DFT results

the (112) surface of tetragonal (P42/nmc) Hf0.5Zr0.5O2, indexed on the primitive cell, with water at a chemical potential of -1.0 eV from a free molecule's energy at 0 K, lowest termination found by r2SCAN+rVV10 (remark: this method missed its lab check) => surface energy 1.07 J/m²
amorphous InGaO_x (In/Ga = 1/2), O atom (bonded to 3 Ga at 1.88 to 1.89 Å), pristine, quenched model 1 by HSE06 on r2SCAN geometries (remark: such values missed their lab check; a learned potential made the glass) => quadrupole coupling C_Q of ¹⁷O 6.57 MHz
cyclo[C(CH)CHCHCHCHCH]* → cyclo[C(C)CHCHCHCHCH]* + H* on Mo(110) by optB88-vdW//rev-vdW-DF2 (remark: the same calculation in rev-vdW-DF2 missed its lab check) => activation barrier from the adsorbed reactant 0.63 eV
Hf<sub>0.5</sub>Zr<sub>0.5</sub>O<sub>2</sub> (Pca2₁), (001)-oriented film at +1% epitaxial strain, biaxial, one Hf<sub>16</sub>Zr<sub>16</sub>O<sub>64</sub> special quasirandom structure, uniform switching through the t-phase by r2SCAN+rVV10 => mean travel of the anions relative to the cations 0.555 Å, effective charge of an anion over its travel -1.92 e
polar orthorhombic (Pca21) HfO2 with Gd on 6.25% of the cation sites, Ti on 3.12% of the cation sites and compensating vacancies on 1.56% of the O sites, stress-free, one quasi-random Hf29Gd2TiO63 cell by DFT-PBEsol => mean static permittivity (at fixed strain) 23.9, static permittivity along the long axis a (at fixed strain) 20.5, static permittivity along b (at fixed strain) 25.4, static permittivity along the polar axis c (at fixed strain) 25.9
MFM capacitor of tetragonal (P4mm) BaTiO<sub>3</sub> (001) with its Co-terminated CoAl(001) top and bottom electrodes shorted, film: 17 cation layers, termination: BaO, electrodes: CoAl (CsCl prototype) strained to the film, model: abrupt single-domain by PBEsol with a finer k-mesh on r2SCAN+rVV10 geometries (remark: the same calculation in HSE06 missed its lab check; sensitive to spin; carriers spilled into the film in r2SCAN+rVV10, so barriers and fields reflect a pinned band edge, not the interface) => electron barrier (interface that the polarization points away from) 0.43 eV, electron barrier (interface that the polarization points toward) -0.14 eV, hole barrier (interface that the polarization points away from) 1.38 eV, hole barrier (interface that the polarization points toward) 1.95 eV
gaseous Zr(NMe2)(OH)2, name: (dimethylamido)dihydroxozirconium by PBE0-D3(BJ)//ωB97X-D3(BJ) (remark: not checked against measurements; more diffuse functions might bind the anion more) => adiabatic electron affinity 0.14 eV, anion vertical detachment energy 0.15 eV
reaction of H<sub>3</sub>PO<sub>4</sub>(aq) with the silicon nitride model cage Si<sub>4</sub>(NH)<sub>6</sub> that breaks the Si–N bond of Si(OH)-NH at one corner (remaining corners terminated with H), extra explicit waters: 3, etchant: 1 M, mechanism: associative by ωB97M-V/SMD//B3LYP-D4 (remark: this method missed its lab check; ωB97M-V's Si-N barriers are far below those from measured etch rates) => Gibbs energy barrier at 25 °C (largest rise from the reactants or any minimum reached first) 10.4 kJ/mol, log10 of the Eyring rate per bond in s⁻¹ (25 °C, 1 mol/L of etchant) 11.0